First-principles data

VTeSe, sheet / PBE+D3(BJ) / net magnetic moment μ: 0.33 μB per atom
rock-salt HfN / PBE / a-axis lattice constant: 4.534 angstrom / theoretical density: 13.71 g cm⁻³ / mean nearest-neighbor separation: 2.267 angstrom / average distance d_avg from N to the 6 nearest atoms: 2.267 angstrom; vs measured: a = 4.526 Å (cubic), density = 14 g/cm³
ZrSeTe, sheet, 2L, θ = 0°, Te-over-hollow registry / PBE+D3(BJ) (remark: doubtful) / conduction band minimum below the vacuum level: 5.16 eV
MoWGe2Si2 (space group Cmm2), (2+2) SL / PBEsol / calculated band gap: 0.00 eV
InGaPAs (space group Pmm2), (1+1) SL / r²SCAN+rVV10 / electron band mass: 0.06 m_e
PdAuSn8 (space group C222) / PBE (remark: doubtful: it includes the strain energy of another functional's geometry) / formation energy per atom: -0.15 eV atom⁻¹
CsRbBr2 (space group P4/mmm), 1 + 1 superlattice / r²SCAN+SOC (remark: doubtful) / reciprocal of the direction-averaged inverse hole effective mass: 1.204 m_e
SiGeN2O (space group Cm), (2+2) SL / rSCAN / calculated band gap: 3.61 eV
InBNAs (space group R3m) / PBEsol / formation energy per atom: -0.11 eV atom⁻¹
PtCd2Zn (space group Pmm2) / PBEsol / density of states N(E) averaged over approximately EF ± 0.4 eV: 0.342 states/eV per atom
TaSnC2 (space group P63mc) / PET-MAD-S 1.6 (machine-learned potential) / average volume per atom: 15.1 Å³ per atom
PtSSe, sheet, bilayer, parallel stacking, Se over Pt / PBE+D3(BJ) (remark: doubtful) / ionization potential (IP): 6.09 eV
V (space group Im-3m) / PBE / a-axis lattice constant: 2.997 angstrom / theoretical density: 6.285 g cm⁻³ / mean nearest-neighbor separation: 2.595 angstrom / average distance d_avg from V to the 8 nearest atoms: 2.595 angstrom; vs measured: a = 3.02 Å (cubic), density = 6.09 g/cm³ (298 K, X-ray density)
AlGaP2 (space group P-4m2), (3+3) SL / PBE / Debye temperature derived from elastic moduli: 473.9 K
InAl3As2P2 (space group Amm2), (1+1) SL / PBEsol / average volume per atom: 22.8 Å³ per atom
CsCaYTe3 (space group Cmcm) / MACE-MPA-0 (machine-learned potential) / average volume per atom: 41.6 Å³ per atom
Bi2S3, sheet, bilayer, parallel stacking, S over Bi / revPBE+D3(BJ) / conduction band minimum below the vacuum level: 5.13 eV
Ga2ScAlAs4 (space group Pm), (1+1) SL / HSE06 / calculated band gap: 1.41 eV
AuInSe2, sheet, two monolayers stacked with a 180° twist, gold above selenium / r²SCAN+D3(BJ) (remark: doubtful) / WF: 4.48 eV
K4Ag2AsP (space group C2/m), (2+2) SL / r2SCAN / reciprocal of the direction-averaged inverse hole effective mass: 1.854 m_e
MgCdSi2As2P2 (space group C2), (1+1) SL / PBEsol / average volume per atom: 22.1 Å³ per atom
MnNiAs (space group Pmm2) / PBEsol / net magnetic moment μ: 0.72 μB per atom
AuSn2Sb2 (space group Aea2), 1 + 1 superlattice / LDA (remark: doubtful) / density of states N(E) averaged over approximately EF ± 0.4 eV: 0.487 states/eV per atom
TaCo2Al (space group P4/mmm) / revPBE / density of states N(E) averaged over approximately EF ± 0.4 eV: 0.748 states/eV per atom
InGaS2, sheet / PBE+D3 / calculated Eg^dir: 2.105 eV
VSiC2 (space group P63mc) / vdW-DF-cx (remark: doubtful: it includes the strain energy of another functional's geometry) / formation energy per atom: 0.09 eV atom⁻¹
TaAs2 (space group I4/mmm) / PBE / formation energy per atom: -0.23 eV atom⁻¹
SrZnF4 (space group P4/mmm) / PBEsol (remark: doubtful) / reciprocal of the direction-averaged inverse hole effective mass: 1.849 m_e
orthorhombic CaBr2 / PBEsol / electron band mass: 0.78 m_e
BiSbSeTe2, sheet, two monolayers stacked with a 180° twist, tellurium above antimony / HSE03 (remark: doubtful) / conduction band minimum below the vacuum level: 4.41 eV
RbCl (space group Pm-3m) / r²SCAN+D3(BJ) / vL (polycrystal): 3.467 km/s / vt (polycrystal): 2.019 km/s / Debye temperature derived from elastic moduli: 215.6 K; vs measured: RbCl (Fm-3m): Debye temperature = 165 K (calorimetric, low-temperature limit); RbCl (rock salt, Fm-3m): longitudinal speed of sound = 3.07 km/s (298 K, Hill average from single-crystal stiffnesses, ultrasonic pulse), transverse speed of sound = 1.662 km/s (300 K, Hill average from single-crystal stiffnesses, ultrasonic pulse)
FeNi2 (space group P-6m2) / PBE / theoretical density: 8.597 g cm⁻³ / mean nearest-neighbor separation: 2.498 angstrom / a-axis lattice constant: 2.506 angstrom / average distance d_avg from Ni to the 12 nearest atoms: 2.508 angstrom; vs measured: FeNi2 (awaruite, Pm-3m): density = 8.1 g/cm³ (natural mineral, specific gravity, minor Co, S and SiO2)